We ran Boltzmann equation in r²SCAN on YMoB2O6 (R-3) (temperature: 300) (remark: without scattering by spins) and found that its mean lattice thermal conductivity at 300 K by the Boltzmann equation in r2SCAN is 11.75 W/(m K), its lattice thermal conductivity in its worst direction at 300 K by the Boltzmann equation in r2SCAN is 10.68 W/(m K) and its ratio of the best direction's lattice thermal conductivity to the worst's at 300 K by the Boltzmann equation in r2SCAN is 1.15.
We ran Boltzmann equation in r²SCAN+rVV10 on ordered W0.5Mo0.5SiP3 (P-3m1) (temperature: 300) and found that its mean lattice thermal conductivity at 300 K by the Boltzmann equation in r2SCAN is 50.52 W/(m K), its mean width of the phonons, as a share of their frequency, in r2SCAN with dispersion forces at 300 K is 0.2 % and its share of the lattice thermal conductivity that is tunnelling between modes at 300 K by the Boltzmann equation in r2SCAN is 0.00 %.
We ran Boltzmann equation in r²SCAN on InYCaBaTe4 (P2/m) (temperature: 300) and found that its mean lattice thermal conductivity at 300 K by the Boltzmann equation in r2SCAN is 0.90 W/(m K), its lattice thermal conductivity in its worst direction at 300 K by the Boltzmann equation in r2SCAN is 0.80 W/(m K), its ratio of the best direction's lattice thermal conductivity to the worst's at 300 K by the Boltzmann equation in r2SCAN is 1.24, its mean width of the phonons, as a share of their frequency, in r2SCAN at 300 K is 4.9 % and its share of the lattice thermal conductivity that is tunnelling between modes at 300 K by the Boltzmann equation in r2SCAN is 15.49 %.
When ordered InAs0.5P0.5 (P-4m2) (temperature: 300) is calculated with Boltzmann equation in r²SCAN, the mean lattice thermal conductivity at 300 K by the Boltzmann equation in r2SCAN is 42.05 W/(m K), the lattice thermal conductivity in its worst direction at 300 K by the Boltzmann equation in r2SCAN is 40.08 W/(m K), the ratio of the best direction's lattice thermal conductivity to the worst's at 300 K by the Boltzmann equation in r2SCAN is 1.07, the mean width of the phonons, as a share of their frequency, in r2SCAN at 300 K is 0.9 % and the share of the lattice thermal conductivity that is tunnelling between modes at 300 K by the Boltzmann equation in r2SCAN is 0.08 %.
We ran Boltzmann equation in r²SCAN on Si13As9 (P2/m) (temperature: 300) and found that its mean lattice thermal conductivity at 300 K by the Boltzmann equation in r2SCAN is 23.24 W/(m K), its lattice thermal conductivity in r2SCAN at 300 K in the worst direction is 1.87 W/(m K), its ratio of the lattice thermal conductivity in r2SCAN at 300 K in the best direction to that in the worst is 25.5, its mean width of the phonons, as a share of their frequency, in r2SCAN at 300 K is 0.3 % and its share of the lattice thermal conductivity that is tunnelling between modes at 300 K by the Boltzmann equation in r2SCAN is 1.00 %.
When Ga2ZnGeN4 (Pmn2_1) (temperature: 300) is calculated with Boltzmann equation in r²SCAN, the mean lattice thermal conductivity at 300 K by the Boltzmann equation in r2SCAN is 90.87 W/(m K), the lattice thermal conductivity in r2SCAN at 300 K in the worst direction is 88.0 W/(m K), the ratio of the best direction's lattice thermal conductivity to the worst's at 300 K by the Boltzmann equation in r2SCAN is 1.08, the mean width of the phonons, as a share of their frequency, at 300 K by the Boltzmann equation in r2SCAN is 0.45 % and the share of the lattice thermal conductivity that is tunnelling between modes at 300 K by the Boltzmann equation in r2SCAN is 0.29 %.
We ran Boltzmann equation in r²SCAN on AlCs3O3 (P2_1/c) (temperature: 300) and found that its mean lattice thermal conductivity at 300 K by the Boltzmann equation in r2SCAN is 0.51 W/(m K), its lattice thermal conductivity in its worst direction at 300 K by the Boltzmann equation in r2SCAN is 0.41 W/(m K), its ratio of the best direction's lattice thermal conductivity to the worst's at 300 K by the Boltzmann equation in r2SCAN is 1.57, its mean width of the phonons, as a share of their frequency, in r2SCAN at 300 K is 5.9 % and its share of the lattice thermal conductivity that is tunnelling between modes in r2SCAN at 300 K is 41 %.
We ran Boltzmann equation in r²SCAN on CuMgHg2GaTe5 (C2) (temperature: 300) and found that its mean lattice thermal conductivity at 300 K by the Boltzmann equation in r2SCAN is 0.66 W/(m K), its lattice thermal conductivity in its worst direction at 300 K by the Boltzmann equation in r2SCAN is 0.34 W/(m K), its ratio of the best direction's lattice thermal conductivity to the worst's at 300 K by the Boltzmann equation in r2SCAN is 2.53, its mean width of the phonons, as a share of their frequency, at 300 K by the Boltzmann equation in r2SCAN is 4.77 % and its share of the lattice thermal conductivity that is tunnelling between modes at 300 K by the Boltzmann equation in r2SCAN is 17.58 %.